Simulation summary

tetragonal ordered Mg0.5Hg0.5Te in #122; r2SCAN+rVV10; compression modulus: 40 GPa